Hf3GaC2 (P63/mmc, No. 194) by PBEsol => magnetic moment per atom 0.0 μB/atom
Cu2HgIn2S5 (Cm) by HSE06+D3 => magnetic moment per atom 0.0 μB/atom
FeCo6Zn3 (P21/m) by r2SCAN => maximum local magnetic moment 2.99 μB, Js 0.00 T, absolute spin polarisation at the Fermi level 0.00 %, magnetic energy difference ΔE = E_other − EFM (lowest-energy other order) -8 meV per magnetic atom
Y2CoSn6 (Cmmm, No. 65) by r2SCAN => rigidity modulus 45 GPa, E 111 GPa
Fe13Co3 (P4/mmm) by r2SCAN => magnetic moment per atom 2.5 μB/atom
Ba2Bi2O5 (P21/c, No. 14) by DD-r2SCANH with spin-orbit coupling => calculated band gap 3.5 eV
NiSn(BO3)2 (R-3, No. 148) by HSE06 => calculated band gap 5.3 eV
ScCoSi (Pnma, No. 62) by PBEsol => average energy of a set of vacancies 2.43 eV
Sc3SbSe2 (P-3m1, No. 164) by r2SCAN => cell volume per atom 22 A^3/atom
Fe4Ni15Sn (P4/m) by r2SCAN => rigidity modulus 99 GPa, E 256 GPa
SrLaZnRuO6 (Pc) by r2SCAN => rigidity modulus 62 GPa, E 164 GPa
TlIn7Sb24S48 (Cm, No. 8) by HSE06+D3 => formation energy per atom -0.3 eV per atom
Ag2ZnSiTeS3 (Cm, No. 8) by r2SCAN+rVV10 => cell volume per atom 22 A^3/atom
Li2HfTeO6 (R3) by HSE06 => formation energy per atom -2.2 eV per atom
niobium oxyphosphate (P4/nmm, No. 129) by HSE06 => calculated lowest direct bandgap 5.28 eV, calculated Eg^SOC 4.99 eV, theoretical density 3.95 g/cc, energy above the lowest-energy combination of other phases 22 meV/atom
ScP5 (P21/m, No. 11) by the study of doping limits (r2SCAN, against HSE06's band edges) => n-type Fermi-level limit below EC -1.03 eV, E_pin(p-type) − E_VBM -0.08 eV
NaSrBr3 (Cmcm, No. 63) by r2SCAN => bulk modulus B0 25 GPa
Sc5Rh2Ga4 (Pbam), neutral Sc vacancy, Sc-rich by r2SCAN => E_f 2.1 eV
Re3Ni (P63/mmc) by r2SCAN+rVV10 => rigidity modulus 194 GPa, E 495 GPa
CaThNb2O8 (C2, No. 5) by r2SCAN => magnetic moment per atom 0.0 μB/atom
TaReO6 (P21/m) by r2SCAN+rVV10 => cell volume per atom 13 A^3/atom
K3Cr(O2)4 (I-42m) by r2SCAN+U => bulk modulus B0 40 GPa
Sr3Au8Sn3(231) surface (Pnnm, No. 58) by r2SCAN => γ_surf 0.7 J/m²
BaMn2V2O8 (I41/acd, No. 142) by r2SCAN+U => rigidity modulus 40 GPa, E 105 GPa